r²SCAN run on amorphous InGaZnO4, O atom (bonded to 1 In, 1 Ga and 1 Zn; 2.93 Å from the defect) at an O vacancy (charge +2; the missing O was bonded to 2 In, 1 Ga and 1 Zn; nearest metals Zn at 2.5 Å, In at 2.5 Å, Ga at 2.7 Å, In at 2.8 Å and Zn at 3.1 Å) (remark: not checked against measurements; a learned potential made the glass; without the cell's charged background, about 0.2 eV higher per unit of positive charge; with the core hole its sign may differ) finished: initial-state O 1s binding-energy shift (relative to its element's mean in the defect-free film) = 0.15 eV, initial-state O 1s binding-energy shift (relative to the same atom without the defect) = 0.30 eV